With RPBE on rescaled r2SCAN geometries, we obtain for a freestanding 0.8-nm-thick (0001)-oriented thin film of molybdenum monophosphide (MoP) (P-6m2, #187) (conduction along [11-20] at 300 K, ordered array of 5.5 oxygen adatoms per nm² on the upper face of 5 atomic layers ending in molybdenum on both sides) (remark: not checked against measurements) a ballistic conductance per unit width of 6.11 G₀/nm, a ballistic electrical conductance divided by cross-section area of 0.592 ×10¹⁵ S/m², a bulk-normalized ballistic conductance per area of 0.979 and a σ/σ_bulk in the constant relaxation time approximation with τ = τ_bulk of 0.425. With rev-vdW-DF2, we obtain for SiH2Br2* → SiHBr2* + H* on Mo(110) (remark: not checked against measurements) an energy of reaction with all species adsorbed separately of -0.03 eV. Calculations on the gas-phase dissociation MoCl2(PMe3)2⁻ → MoCl(PMe3)2⁻ + Cl with ωB97M-V//ωB97X-D3(BJ) (remark: not checked against measurements; a ground state's spin is unsure) yield an E_diss at 0 K of 4.88 eV. Calculations on Ti migration by the vacancy mechanism in fluorite-type CoSi2 (Fm-3m) (path: the lowest for long-range travel, on Co's site, paired with a vacancy of Co) with DFT (r2SCAN) (remark: not checked against measurements) yield a lowest eigenvalue of the saddle-point elastic dipole tensor relative to the orientation-averaged ground state (positive for lattice expansion) of 1.0 eV, an intermediate principal component of the activation elastic dipole, saddle point minus orientation-averaged ground state (positive if it expands the crystal) of 10.8 eV and a largest eigenvalue of ΔPij = Pij(saddle) − ⟨Pij(ground state)⟩ averaged over orientations (positive for lattice expansion) of 15.3 eV.